Simulation summary

orthorhombic PdPtFeMn [Cmmm] (+1% biaxial strain in the (001) plane) was studied in SevenNet-0 (machine-learned potential) (remark: doubtful: it relaxed to a cell whose proportions differ from the given one's by over 8%), where its V/N equals 13.1 Å3/atom.